Calculated properties

formula & symmetry & case & method & remark & result \\
\hline
Ta$_{2}$Si (ditantalum silicide) & I4/mcm, no. 140 & free-standing [110] nanowire (d = 0.65 nm), longitudinal transport at 300 K, one 18-atom Ta$_{12}$Si$_{6}$ unit per period & RPBE on rescaled r2SCAN geometries & not checked against measurements & ballistic-limit conductance (chemical potential shift Δμ = -0.2 eV) 1.00 G₀; ballistic-limit conductance (chemical potential shift Δμ = -0.1 eV) 0.982 G₀; ballistic-limit conductance (chemical potential shift Δμ = +0.1 eV) 1.93 G₀; ballistic-limit conductance (chemical potential shift Δμ = +0.2 eV) 2.56 G₀ \\
TaSi$_{2}$ (tantalum disilicide) & P6$_{2}$22, no. 180 & free-standing [0001] nanowire (d = 0.65 nm), longitudinal transport at 300 K, one 15-atom Ta$_{5}$Si$_{10}$ unit per period & r2SCAN & not checked against measurements; partly reconstructed from the ideal cut & ballistic-limit conductance (chemical potential shift Δμ = -0.2 eV) 1.16 G₀; ballistic-limit conductance (chemical potential shift Δμ = -0.1 eV) 1.93 G₀; ballistic-limit conductance (chemical potential shift Δμ = +0.1 eV) 2.02 G₀; ballistic-limit conductance (chemical potential shift Δμ = +0.2 eV) 2.55 G₀ \\
TiN (titanium mononitride) & Fm-3m, no. 225 & free-standing [100] nanowire (d = 1.6 nm), longitudinal transport at 300 K, one 90-atom Ti$_{45}$N$_{45}$ unit per period & PBEsol on rescaled r2SCAN geometries & not checked against measurements & Sharvin conductance 26.8 G₀; G$_{ballistic}$/A 1.04 ×10¹⁵ S/m²; bulk-normalized ballistic conductance per area 0.920; conductivity relative to bulk at the same constant relaxation time 0.654 \\
ZrSi$_{2}$ (zirconium disilicide) & Cmcm, no. 63 & free-standing [001] nanowire (d = 0.42 nm), longitudinal transport at 300 K, one 3-atom ZrSi$_{2}$ unit per period & PBEsol on rescaled r2SCAN geometries & not checked against measurements; another spin state competes & Sharvin conductance 1.88 G₀; G$_{ballistic}$/A 1.08 ×10¹⁵ S/m²; bulk-normalized ballistic conductance per area 2.86; conductivity relative to bulk at the same constant relaxation time 1.77; percentage of ballistic conductance carried by majority-spin electrons 73 % \\